Calculated properties

Calculations on a single Cu adatom on Hf(0001) with DFT (PBEsol) yield a d_min(adatom–Hf) at the lowest-energy adsorption site of 2.64 Å, a perpendicular height over the clean surface's highest atom, in the most favorable site of 1.89 Å, an absolute value of the Hirshfeld-projected spin moment on the adatom, most stable site of 0.00 μB and a ΔE(hcp − fcc) of 0.039 eV.